crystal; space group; system; observed; functional; remark; result
Nb5C6; No. 193; -; -; MACE-MPA-0 (machine-learned potential); -; C44 115.7 GPa
Ba2CoP2O8; C2/m; -; -; DFT (r2SCAN); -; net magnetic moment μ 0.0 Bohr magnetons per atom
Y2Ga3Al3N8; No. 6; -; -; DFT (PBEsol); -; average nearest-neighbor distance at the 4-coordinate Y site 2.282 Å
TiMoSi4; P2/c; -; -; DFT-LDA; -; electronic DOS in a window of about ±0.4 eV centered on the Fermi energy 0.397 states/eV per atom
CaMg2Bi2; P-3m1; +1% biaxial strain in the (0001) plane, other dimensions held; -; DFT (PBE); -; electron effective mass m* 0.04 mₑ
Al3In2P3Sb2; No. 8; -; -; DFT (PBE); doubtful; hole effective mass (harmonic mean over directions) 0.168 mₑ
SnWS2Te2; No. 156; -; -; rev-vdW-DF2; -; "unit cell dimension a 3.246 Å; c-axis lattice parameter 15.51 Å; volumetric mass density 7.299 g/cm3; average nearest-neighbor distance 2.841 Å"
CrVBi2; No. 164; biaxially strained by +1.6% in the (0001) plane; -; DFT (PBE); -; "electronic DOS in a window of about ±0.2 eV centered on the Fermi energy 0.847 states/eV per atom; spin polarization ratio near the Fermi energy 66.75 %; max. atomic spin moment m_s 3.072 μ_B"
Cd3ZnS3Se; No. 160; biaxially strained by +1.6% in the (10-10) plane; -; DFT (PBEsol); -; "strain energy 3.402 meV/atom; mean in-plane normal stress in the tension-positive convention 1.412 GPa"
GaSbP2; No. 115; with the lattice vectors of GaAlP2; -; DFT (PBEsol); -; lowest optical phonon frequency at Γ (imaginary shown as negative) -94.59 cm^-1
CuNiF4; No. 65; uniaxially strained by +1.5% along [100]; -; DFT (PBE); doubtful; "unit cell dimension a 6.752 Å; lattice constant b 6.769 Å; c-axis lattice parameter 3.098 Å; volumetric mass density 4.650 g/cm3; average nearest-neighbor distance 2.024 Å; minimum first-shell distance around F 2.012 Å"
NbW2MoSe8; No. 44; biaxially strained by +1.5% in the (010) plane; -; GFN1-xTB (tight binding); -; cell volume per atom 19 Å³ per atom
VNbO4; No. 4; FM state; -; DFT (PBE); -; "unit cell dimension a 5.591 Å; lattice constant b 4.743 Å; c-axis lattice parameter 5.603 Å; volumetric mass density 5.149 g/cm3; average nearest-neighbor distance 1.979 Å; conventional unit cell angle β 115.6 deg"
Ti3PdSi4; No. 47; pressure: 16 GPa; -; DFT (PBE); -; "volumetric mass density 5.682 g/cm3; average nearest-neighbor distance 2.580 Å; average nearest-neighbor distance at the 12-coordinate Pd site 2.652 Å"
TiO2; No. 154; biaxially strained by +1.5% in the (0001) plane, cell otherwise fixed; unstrained TiO2 (anatase, I41/amd): electron mass 1 m_e (single crystal); DFT-LDA; -; electron effective mass m* 1.61 mₑ
Ba3Al2Si2; No. 71; biaxially strained by +1.5% in the (100) plane; -; DFT (r2SCAN); -; "electronic DOS in a window of about ±0.2 eV centered on the Fermi energy 0.398 states/eV per atom; strain energy 3.431 meV/atom; mean in-plane normal stress in the tension-positive convention 1.191 GPa"
ZrZn3; No. 12; with the lattice vectors of ZrAl3; -; DFT (PBEsol); -; "average nearest-neighbor distance 2.761 Å; average nearest-neighbor distance at the 12-coordinate Zn site 2.900 Å"
Ce; No. 194; -; -; DFT (PBEsol); doubtful; "unit cell dimension a 3.079 Å; average nearest-neighbor distance 3.079 Å"
ordered AlAs0.75Sb0.25; No. 156; -; -; PBE+D3; -; ΔH_f -0.4 eV atom⁻¹
Ca2In2O5; No. 139; -; -; DFT-LDA; -; theoretical electronic band gap 0.0 eV
ordered Ga1.5Al0.5O3; No. 8; -; -; DFT (PBEsol); -; "unit cell dimension a 12.20 Å; lattice constant b 3.025 Å; c-axis lattice parameter 5.768 Å; volumetric mass density 5.333 g/cm3; average nearest-neighbor distance 1.836 Å; conventional unit cell angle β 103.6 deg"
EuSnN2; No. 156; biaxially strained by -3% in the (10-10) plane; -; MACE-MPA-0 (machine-learned potential); -; cell volume per atom 18 Å³ per atom
Pb2ZrTiO6; No. 87; biaxially strained by +1% in the (110) plane; -; DFT (PBEsol); -; "c-axis lattice parameter 8.200 Å; volumetric mass density 8.205 g/cm3; average nearest-neighbor distance 2.113 Å; minimum first-shell distance around O 1.947 Å; longest O–neighbour distance in the first coordination sphere 2.108 Å; relative change in the (110) interplanar spacing -0.728 %"
HfVN2; No. 187; with the lattice vectors of HfTaN2; -; DFT (PBEsol); -; theoretical electronic band gap 0.0 eV